## ordered Sn1.5Ge1.5Cl8 (P1)
r²SCAN+rVV10 results
hole eff. mass (directional harmonic avg.): 1.312 m₀

## Ge1 Hf1 Ir1 Mn1 (F-43m)
DFT (LDA) results
minimum optical phonon frequency ω_min at the Γ point (imaginary modes negative): 173.5 cm-1

## Ba2 Fe13 O22 (Cmce)
PET-OMat-S (machine-learned potential) results
incompressibility: 140 GPa

## Fe6 Ge1 Ru1 (P4/mmm)
PET-OMat-S (machine-learned potential) results
remark: without LO-TO splitting
top zone-centre optical mode: 285 cm-1

## Ge4 Nb3 Ti3 (Amm2), (001)-plane biaxial strain: +2%
DFT-r2SCAN results
D(E) averaged from about 0.2 eV below to about 0.2 eV above EF: 0.363 states/eV per atom
E_strain: 10.79 meV/atom
half-trace of the in-plane stress tensor (compression negative): 5.387 GPa

## Ag1 As1 K1 Li1 (R3m)
DFT (LDA) results
remark: doubtful: it includes the strain energy of another functional's geometry
formation energy from the elements: -0.40 eV atom⁻¹

## Al2 C1 Ir1 Ni4 Ru1 (P4/mmm), +1.2% [110] uniaxial strain
SevenNet-0 (machine-learned potential) results
E_strain: 0.895 meV/atom
uniaxial stress σ (positive in tension): 2.006 GPa

## Se3 Sn1 Zn1 (R-3)
M05-2X results
calculated energy gap: 3.54 eV

## Lu1 Ru1 Zn4 (F-43m)
DFT-PBEsol results
formation energy from the elements: -0.30 eV atom⁻¹

## Fe5Pt4Ni (P4/mmm), +1.5% uniaxial strain along [001]
DFT-r2SCAN results
remark: doubtful
E_strain: 1.884 meV/atom

## Bi1 La1 O4 (C2/c), -0.5% [010] uniaxial strain
DFT-HSE06 results
mean atomic volume: 14.7 Å³ per atom

## Ni1 O2 Rb3 (P4_2/mnm), ferromagnetic
MS-B86bl results
total magnetic moment per atom: 0.17 μB per atom